DFT results

## tetragonal CaMgF4 in P4/mmm, No. 123, Si substituting for Ca (SiCa), 1 in 4
DFT-PBE results
substitution energy E_sub: 6.86 eV

## orthorhombic YAl2N3 (110) surface in Cmc2_1, No. 36, 10.0 Å film
DFT (LDA) results
remark: doubtful: it includes the strain energy of another functional's geometry
surface energy per unit area: 1.93 J/m2

## rock-salt indium(III) nitride (110) surface, 4.9 Å film
revPBE+D3(BJ) results
remark: doubtful: it includes the strain energy of another functional's geometry
surface energy per unit area: 2.13 J/m2

## rhombohedral NiFe (11-20) surface in R-3m, No. 166, 6.2 Å film
DFT-PBE results
remark: doubtful: it includes the strain energy of another functional's geometry
surface energy per unit area: 2.58 J/m2

## rhombohedral Sn2CGe in R3m, No. 160, neutral vacancy on the Sn sublattice (VSn) (3-fold site), 28-atom cell, from the pure elements
DFT (r2SCAN) results
remark: doubtful: it includes the strain energy of another functional's geometry
defect formation energy: 2.61 eV

## TiGeO4 in P63mc
HSEsol results
remark: doubtful: it includes the strain energy of another functional's geometry
TiO2–GeO2 mixing energy (P63/mmc endmembers as reference): -53.26 meV per atom

## In2AlGaO6 in R3
DFT-PBEsol results
ε(0): 13.8

## rhombohedral PdNiSi4 in R-3m, No. 166, neutral C interstitial (C_i), 24-atom cell, from the pure elements
DFT-PBE results
remark: doubtful: it includes the strain energy of another functional's geometry
defect formation energy: 2.78 eV

## m-zirconium oxide (001) surface, 10.4 Å film
HSE06@PBE results
ionization potential: 8.25 eV

## SnSi3 in P-4m2, As substituting for Si (next to 2 Si and 2 Sn), 1 in 24
DFT-PBEsol results
remark: doubtful: it includes the strain energy of another functional's geometry
substitution energy E_sub: 0.28 eV

## alpha-stannous oxide, two-dimensional (2D) nanosheet, 3 layers
vdW-DF results
cleavage energy: 0.29 J/m2

## monoclinic Ge2BiSb3Te8 in Pm, No. 6
rev-vdW-DF2 results
remark: doubtful: the gap is so narrow that the bands may be inverted
electron effective mass: 0.12 m_e

## CdZnSeS in Pmm2, As substituting for S, 1 in 8
DFT-PBE results
substitution energy E_sub: 2.16 eV

## trigonal GaAlNAs (11-20) surface in P3m1, No. 156, 7.0 Å film
DFT-PBEsol results
theoretical Eg (direct): 0.910 eV

## monoclinic TiGeSi (100) surface in C2/c, No. 15, 4.2 Å film
DFT-PBE results
D(E) averaged from about 0.2 eV below to about 0.2 eV above EF: 0.673 states/eV per atom

## orthorhombic ordered TaW0.5Mo0.5S4 in Pmm2, No. 25
DFT (LDA) results
D(E) averaged from about 0.4 eV below to about 0.4 eV above EF: 0.411 states/eV per atom